DFT results

- the reaction HBr* → Br* + H* on Si/Ti-terminated C54-TiSi2(131) (axes a < b < c): r²SCAN+rVV10//rev-vdW-DF2 (remark: not checked against measurements) reaction energy relative to isolated adsorbed species, without coadsorbate interactions -2.20 eV
- *AlF₂I → *AlFI + *F on the Al/Ni-terminated NiAl(110) facet: RPBE//rev-vdW-DF2 (remark: this method puts whole depositions too far uphill; a bond is so stretched that an adsorbate may be little more than its pieces) reaction energy relative to isolated adsorbed species, without coadsorbate interactions 0.53 eV
- MoHI₃(ads) → MoI₃(ads) + H(ads) on the Mo(110) surface: RPBE//rev-vdW-DF2 (remark: this method puts whole depositions too far uphill; a bond is so stretched that an adsorbate may be little more than its pieces) reaction energy relative to isolated adsorbed species, without coadsorbate interactions -0.13 eV
- amorphous SiO2 with 4.1 OH per nm², reaction [C4H9O3P]H* + Hf(NEtMe)4 → [C4H9O3P]Hf(NEtMe)3* + HNEtMe (Hf(NEtMe)4 = tetrakis(ethylmethylamido)hafnium) at a full inhibitor layer of butylphosphonic acid (bound by BuPO3H2 + OH* → PC4H10O3* + H2O; 3.4 per nm²), less one molecule per cell,, 1.45 nm² cell: HSE06-D3(BJ)//r²SCAN+rVV10 (remark: not checked against measurements; a chelated product may be lower; one patch of a glass that a learned potential made; the slab has a lower form) ΔE_rxn (separated reactants → adsorbed products) -2.61 eV, reaction energy from the separated reactants to the separated products -2.15 eV
- surface reaction H₂(ads) + F(ads) → HF(ads) + H(ads) on Si-terminated IrSi(011) (b < a < c setting): r²SCAN+rVV10//rev-vdW-DF2 (remark: not checked against measurements) reaction energy relative to isolated adsorbed species, without coadsorbate interactions 0.97 eV
- SiHF* ⟶ SiF* + H* dissociation on the mixed Ru/Si-terminated (110) facet of RuSi (CsCl type): optB88-vdW//rev-vdW-DF2 (remark: not checked against measurements) reaction energy relative to isolated adsorbed species, without coadsorbate interactions 0.10 eV
- amorphous phase of ZrSiO₄, reaction Si-O + H2O → Si-OH + H-O of one molecule with one Si-O bond, one representative site: d(Si–O) = 1.67 Å, attacked Si neighbors 4 O, leaving O neighbors 1 Si + 2 Zr, ∠Si–O–X = 126°, 129° from this bond: r²SCAN on r²SCAN+rVV10 geometries (remark: the same calculation in r2SCAN+rVV10 missed its lab check on reaction energies; a learned potential made the glass; other bonds change too; the search is unsure in glasses with a metal; the attacked bond doesn't fully break) ΔE_rxn (vs. free molecule + empty glass, negative = favourable) 0.32 eV
- clean Ru(0001), reaction CoCp(CO)2 → Co(C5H5)(CO)* + CO* (CoCp(CO)2 = dicarbonyl(cyclopentadienyl)cobalt) at a full inhibitor layer of butanethiol (bound by BuSH → C4H9S* + ½ H2; 5.7 per nm²), less one molecule per cell,, slab cell with a surface area of 1.57 nm²: optB88-vdW//r²SCAN+rVV10 (remark: not checked against measurements; its electronic state is in doubt; the inhibitors move aside, over an unknown barrier) ΔE_rxn (separated reactants → adsorbed products) -1.65 eV
- *CH₃ → *CH₂ + *H on the Ni/Si-terminated NiSi(111) facet: optB88-vdW//rev-vdW-DF2 (remark: not checked against measurements) reaction energy relative to isolated adsorbed species, without coadsorbate interactions 0.18 eV
- amorphous HfO2 with 6.7 OH per nm², reaction O-[C3H9Si]* + MoCl5 → O-MoCl4* + [C3H9Si]Cl at a full inhibitor layer of (dimethylamino)trimethylsilane (bound by SiMe3(NMe2) + H* → SiC3H9* + C2H7N; 2.5 per nm²), 1.19 nm² cell: rev-vdW-DF2//r²SCAN+rVV10 (remark: not checked against measurements; one patch of a glass that a learned potential made; other bonds change too) ΔE_rxn (separated reactants → adsorbed products) -1.29 eV, reaction energy from the separated reactants to the separated products -0.82 eV
- MoO₂(NH)Cl₂*-to-MoO₂(HCl)NCl* conversion on Mo/N-terminated beta-Mo₂N(001): RPBE//rev-vdW-DF2 (remark: this method puts whole depositions too far uphill) reaction energy relative to isolated adsorbed species, without coadsorbate interactions 1.17 eV
- a-TiO₂ with a surface OH coverage of 4.1 per nm², reaction AcOH → OAc* + H* (by O-H scission; AcOH = acetic acid), slab cell with a surface area of 1.46 nm²: r²SCAN+rVV10 (remark: not checked against measurements; one patch of a glass that a learned potential made) ΔE_rxn (separated reactants → adsorbed products) -1.32 eV
- the reaction Ti(N(CH3)2)2Cl* + Al(CH3)3Cl* → Ti(N(CH3)2)2(CH3)Cl* + Al(CH3)2Cl* on Al-terminated γ-TiAl(110): RPBE//rev-vdW-DF2 (remark: this method puts whole depositions too far uphill) reaction energy relative to isolated adsorbed species, without coadsorbate interactions 0.04 eV
- hydrogen abstraction from H₂O* by acac*, yielding OH* and Hacac*, on Rh(111), Hacac: acetylacetone (enol), acac: acetylacetonate: optB88-vdW//rev-vdW-DF2 (remark: not checked against measurements) reaction energy relative to isolated adsorbed species, without coadsorbate interactions 0.11 eV
- surface reaction SiI₃OC(CH₃)(CHC(CH₃)(O))(ads) → acac(ads) + SiI₃(ads) on PtSi(011) with Si termination (lattice parameters b < a < c), acac: acetylacetonate: rev-vdW-DF2 (remark: not checked against measurements; a lower, chelated state may have been missed; a pose with a barely broken bond is lower) reaction energy relative to isolated adsorbed species, without coadsorbate interactions -0.28 eV
- elementary step *WBr → *W + *Br on W(110): RPBE//rev-vdW-DF2 (remark: this method puts whole depositions too far uphill) reaction energy relative to isolated adsorbed species, without coadsorbate interactions 0.14 eV
- the reaction Nb(CH3)2Cl* → Nb(CH3)Cl* + CH3* on Si-terminated NbSi2(10-12): RPBE//rev-vdW-DF2 (remark: this method puts whole depositions too far uphill; the surface itself rearranges) reaction energy relative to isolated adsorbed species, without coadsorbate interactions -0.80 eV
- the reaction Mo(OH)* → Mo* + OH* on Si-terminated Mo5Si3(110): optB88-vdW//rev-vdW-DF2 (remark: this method puts whole depositions too far uphill) reaction energy relative to isolated adsorbed species, without coadsorbate interactions 0.67 eV
- CHCHCHCC* → CHCHCH* + C2* on hex. MoSi₂(101̄1) (Si-term.): rev-vdW-DF2 (remark: not checked against measurements) reaction energy relative to isolated adsorbed species, without coadsorbate interactions 0.53 eV
- dissociation of Mo(cyclo[CCHCHCHCHCH])* into Mo* and cyclo[CCHCHCHCHCH]* on the Si-terminated Mo₃Si(110) surface: optB88-vdW//rev-vdW-DF2 (remark: this method puts whole depositions too far uphill) reaction energy relative to isolated adsorbed species, without coadsorbate interactions 1.39 eV
- dimer-reconstructed Si(100)-(2×1) surface with each dimer atom capped by one Cl, etch step (*Si)SiCl3 → *SiCl + SiCl2(g) (SiCl2 leaving; once the site has reacted with 2 HCl), A = 1.18 nm² per surface cell: r²SCAN+rVV10 (remark: not checked against measurements; includes the strain of a crowded layer) reaction energy with the products still adsorbed 1.01 eV
- the reaction (CH3)3CNH2* → CH3C(CH3)CH3* + NH2* on N/Ti-terminated TiN(100): optB88-vdW//rev-vdW-DF2 (remark: not checked against measurements) reaction energy relative to isolated adsorbed species, without coadsorbate interactions 0.31 eV
- reaction Ta(NH3)Cp(CO)2* → Ta(NH3)Cp(CO)* + CO* on N-terminated ε-TaN(10-11): RPBE//rev-vdW-DF2 (remark: this method puts whole depositions too far uphill; a bond is so stretched that an adsorbate may be little more than its pieces; a pose with a barely broken bond is lower) reaction energy relative to isolated adsorbed species, without coadsorbate interactions 0.20 eV
- Co(0001) with 1.2 I per nm² on its terrace, etch step *CoI + *I → CoI2(g) (the Co is an adatom, and takes I from the terrace), 0.84 nm² cell: rev-vdW-DF2//r²SCAN+rVV10 (remark: not checked against measurements) reaction energy with the products still adsorbed 0.04 eV, reaction energy with the product kept adsorbed in its lowest-energy geometry found -0.12 eV